Calculated properties

LDA + Landauer transport predicts that Co impurity at the bcc W Σ9 (114)[1-10] symmetric tilt GB (occupying W lattice sites, 1.17 solutes per nm²) (remark: the same calculation in r2SCAN missed its lab check on pure metals' clean boundaries; the functionals differ widely on the added resistance; what a magnetic solute adds depends strongly on the functional; the functionals differ on the solute's moment; may not be converged; its magnetic state is unsure) has a spin-up areal resistance of 2.51 fΩ m² and a RA_↓ of 2.51 fΩ m².
r2SCAN + Landauer transport predicts that Mn substituting for Co at the Σ11 (113)[1-10] symmetric tilt grain boundary in fluorite CoSi2 (2.13 solute atoms per nm²) (remark: this method missed its lab check on pure metals' clean boundaries; the functionals differ widely on the added resistance; what a magnetic solute adds depends strongly on the functional; the functionals differ on the solute's moment; may not be converged) has a spin-up areal resistance of 4.08 fΩ m² and a RA_↓ of 3.48 fΩ m².
r2SCAN + Landauer transport predicts that manganese at a Σ5 coincidence-site-lattice symmetric tilt boundary in fcc Rh, (210) plane and [001] tilt axis (occupying Rh lattice sites, 6.19 solutes per nm²) (remark: this method missed its lab check on pure metals' clean boundaries; what a magnetic solute adds depends strongly on the functional; may not be converged) has a spin-up areal resistance of 1.02 fΩ m² and a RA_↓ of 1.19 fΩ m².
PBEsol + Landauer transport predicts that Co at the Σ11 (113)[1-10] symmetric tilt grain boundary in fcc Cu (substituting for Cu, 1.18 solute atoms per nm²) (remark: the same calculation in r2SCAN missed its lab check on pure metals' clean boundaries; the solute hardly binds there; the solute's site lies off the boundary plane; the functionals differ widely on the added resistance; what a magnetic solute adds depends strongly on the functional; may not be converged) has a spin-up areal resistance of 0.144 fΩ m² and a RA_↓ of 0.552 fΩ m².
LDA + Landauer transport predicts that Mn at the Σ11 (113)[1-10] STGB in fcc Ir (occupying Ir lattice sites, 1.17 solutes per nm²) (remark: the same calculation in r2SCAN missed its lab check on pure metals' clean boundaries; what a magnetic solute adds depends strongly on the functional; may not be converged) has a spin-up areal resistance of 0.589 fΩ m² and a RA_↓ of 0.653 fΩ m².
LDA + Landauer transport predicts that Σ3 (111)[1-10] symmetric tilt grain boundary of CsCl-structured RuAl with substitutional Mn on Al sites (segregant areal density 1.62 nm^-2) (remark: the same calculation in r2SCAN missed its lab check on pure metals' clean boundaries; the solute hardly binds there; the solute's site lies off the boundary plane; what a magnetic solute adds depends strongly on the functional; may not be converged) has a spin-up areal resistance of 3.19 fΩ m² and a RA_↓ of 2.99 fΩ m².
LDA + Landauer transport gives the hcp Ru(0001) / about 10 Å of melt-quenched Ti2ON / hcp Ru(0001) junction (the lowest in energy of 3 small samples, listed from the bottom up, close-packed rows parallel) (remark: the same calculation in r2SCAN missed its lab check on sharp joins of pure metals; a learned potential made the glass; the film is partly ordered; its magnetic state is unsure) a spin-up areal resistance of 10.9 fΩ m² and a RA_↓ of 10.9 fΩ m².
r2SCAN + Landauer transport predicts that the bcc W(110) / 1 atomic plane of hcp Ti(0001) / bcc W(110) junction (bottom-to-top order, commensurate at 15:14:15 surface unit cells, ≤1.3% strain, close-packed directions aligned) (remark: this method missed its lab check on sharp joins of pure metals; an idealized interface; a layer is distorted or partly rebuilt) has a spin-up areal resistance of 2.33 fΩ m² and a RA_↓ of 2.33 fΩ m².
r2SCAN + Landauer transport gives the B20 CoSi(001) / 7.8 N atoms per nm² / B20 CoSi(001) junction (listed from the bottom up, close-packed rows parallel) (remark: this method missed its lab check on sharp joins of pure metals; an idealized interface; sensitive to the cell, as the crystal has few channels; a lower structure may exist) a spin-up areal resistance of 557 fΩ m² and a RA_↓ of 119 fΩ m².
r2SCAN + Landauer transport gives the hcp Ti(0001) / Al-terminated θ-CuAl2(110) junction (listed from the bottom up, matched at 3:1 surface cells, strained by up to 3%, close-packed rows parallel) (remark: this method missed its lab check on sharp joins of pure metals; an idealized interface; may not be converged) a spin-up areal resistance of 18.2 fΩ m² and a RA_↓ of 14.2 fΩ m².
r2SCAN + Landauer transport gives the L12 Al3Sc(111) / about 10 Å of melt-quenched TiN / L12 Al3Sc(111) junction (lowest-energy pick from 3 small samples, bottom up, close-packed rows parallel, leads twinned with respect to each other) (remark: this method missed its lab check on sharp joins of pure metals; a learned potential made the glass; the film has reacted with the leads; it has moments that may be an artifact) a spin-up areal resistance of 11.0 fΩ m² and a RA_↓ of 10.9 fΩ m².
PBEsol + Landauer transport predicts that the Σ19 (116)[1-10] symmetric tilt grain boundary in bcc V (remark: the same calculation in r2SCAN missed its lab check; its magnetic state is unsure) has a spin-up areal resistance of 1.15 fΩ m² and a RA_↓ of 1.15 fΩ m².
LDA + Landauer transport predicts that the B20 CoSi(001) / about 10 Å of melt-quenched TaN / B20 CoSi(001) junction (the lowest in energy of 3 small samples, listed from the bottom up, close-packed rows parallel) (remark: the same calculation in r2SCAN missed its lab check on sharp joins of pure metals; a learned potential made the glass; sensitive to the cell, as the crystal has few channels; its magnetic state is unsure) has a spin-up areal resistance of 109 fΩ m² and a RA_↓ of 108 fΩ m².
PBEsol + Landauer transport gives Mn at the (10-13)[1-210] symmetric tilt grain boundary in hcp Ru (occupying Ru lattice sites, 1.5 solutes per nm²) (remark: the same calculation in r2SCAN missed its lab check on pure metals' clean boundaries; the functionals differ widely on the added resistance; what a magnetic solute adds depends strongly on the functional; may not be converged) a spin-up areal resistance of 0.669 fΩ m² and a RA_↓ of 0.701 fΩ m².
LDA + Landauer transport gives Mn at the Σ19 (116)[1-10] symmetric tilt grain boundary in bcc Mo (substituting for Mo, 1.63 solute atoms per nm²) (remark: the same calculation in r2SCAN missed its lab check on pure metals' clean boundaries; what a magnetic solute adds depends strongly on the functional; the functionals differ on the solute's moment; may not be converged; its magnetic state is unsure) a spin-up areal resistance of 1.50 fΩ m² and a RA_↓ of 1.50 fΩ m².
LDA + Landauer transport gives the hcp Ti(0001) / Si-terminated fluorite CoSi2(111) junction (listed bottom to top, common cell with 12:7 surface unit cells, peak strain 1.1%, successive crystals' close-packed directions rotated 11°) (remark: the same calculation in r2SCAN missed its lab check on sharp joins of pure metals; an idealized interface; may not be converged; its magnetic state is unsure) a spin-up areal resistance of 5.25 fΩ m² and a RA_↓ of 5.25 fΩ m².
PBEsol + Landauer transport predicts that the [1-210] symmetric tilt grain boundary with boundary plane (20-23) in hcp Ti (remark: the same calculation in r2SCAN missed its lab check; its magnetic state is unsure) has a spin-up areal resistance of 3.37 fΩ m² and a RA_↓ of 3.37 fΩ m².
LDA + Landauer transport predicts that the Σ51 (551)[1-10] symmetric tilt grain boundary in rock-salt TiN (remark: the same calculation in r2SCAN missed its lab check on pure metals' clean boundaries; its magnetic state is unsure) has a spin-up areal resistance of 1.07 fΩ m² and a RA_↓ of 1.07 fΩ m².
LDA + Landauer transport predicts that Σ3 (112)[1-10] symmetric tilt grain boundary of CsCl-structured NiAl with substitutional Mn on Ni sites (segregant areal density 2.49 nm^-2) (remark: the same calculation in r2SCAN missed its lab check on pure metals' clean boundaries; what a magnetic solute adds depends strongly on the functional; may not be converged) has a spin-up areal resistance of 0.682 fΩ m² and a RA_↓ of 1.52 fΩ m².
r2SCAN + Landauer transport predicts that the fcc Cu(001) / Ru-terminated CsCl-type RuAl(001) junction (listed bottom to top, common cell with 13:10 surface unit cells, peak strain 1.7%, successive crystals' close-packed directions rotated 15°) (remark: this method missed its lab check on sharp joins of pure metals; an idealized interface; a layer is distorted or partly rebuilt; a lower structure may exist) has a spin-up areal resistance of 2.84 fΩ m² and a RA_↓ of 3.02 fΩ m².
r2SCAN + Landauer transport predicts that the fcc-Cu(111)/C40-VSi2(0001) interface (ordered bottom → top, 3:1 lateral supercell, strained ≤1.7%, close-packed directions in parallel) (remark: this method missed its lab check on sharp joins of pure metals; an idealized interface; its magnetic state is unsure) has a spin-up areal resistance of 7.08 fΩ m² and a RA_↓ of 6.86 fΩ m².
LDA + Landauer transport predicts that the fcc-Rh(111)/B20-CoSi(001) interface (listed bottom to top, common cell with 15:5 surface unit cells, peak strain 1.6%, successive crystals' close-packed directions rotated 3°) (remark: the same calculation in r2SCAN missed its lab check on sharp joins of pure metals; an idealized interface; sensitive to the cell, as the crystal has few channels; its magnetic state is unsure) has a spin-up areal resistance of 33.0 fΩ m² and a RA_↓ of 33.0 fΩ m².
LDA + Landauer transport gives the hcp Ru(0001) / 14.7 O atoms per nm² / CsCl-type NiAl(110) junction (listed from the bottom up, matched at 13:7 surface cells, strained by up to 1.1%, close-packed rows parallel) (remark: the same calculation in r2SCAN missed its lab check on sharp joins of pure metals; an idealized interface; its magnetic state is unsure; a lower structure may exist) a spin-up areal resistance of 5.40 fΩ m² and a RA_↓ of 5.40 fΩ m².
PBEsol + Landauer transport gives Co substituting for Al at the (211) twin boundary in θ-CuAl2 (2.71 solute atoms per nm²) (remark: the same calculation in r2SCAN missed its lab check on pure metals' clean boundaries; may include another fault beside the boundary; what a magnetic solute adds depends strongly on the functional; the functionals differ on the solute's moment; may not be converged; its magnetic state is unsure) a spin-up areal resistance of 2.62 fΩ m² and a RA_↓ of 2.62 fΩ m².
LDA + Landauer transport gives the bcc Mo(110) / 9 atomic planes of O-terminated monoclinic MoO2(010) / bcc W(110) junction (layers given from bottom to top, coincidence supercell of 12:3:12 surface cells, strain ≤ 3.8%, close-packed directions rotated by 12° then 12° from one crystal to the next) (remark: the same calculation in r2SCAN missed its lab check on sharp joins of pure metals; an idealized interface; a layer is distorted or partly rebuilt; its magnetic state is unsure; a lower structure may exist) a spin-up areal resistance of 7.57 fΩ m² and a RA_↓ of 7.57 fΩ m².